Simulation summary

- Zn(C2H5)2* dissociation into Zn(C2H5)* and C2H5* on Zn-precovered Ru(0001) (15.7 Zn/nm²), periodic surface cell of 1.02 square nanometres: rev-vdW-DF2 breaking Zn-C bond distance at the TS 2.32 Å, ν_imag of the transition state (magnitude, slab frozen) 40 cm-1, net adsorbate charge at the transition state from Bader analysis -0.18 e, ΔZPE‡ (forward) -0.01 eV